formula & symmetry & method & remark & top optical phonon [cm⁻¹] \\
\hline
Mg₅CdZn₄Sn₂ & I4/mmm & PET-OMat-S (machine-learned potential) & without LO-TO splitting & 233 \\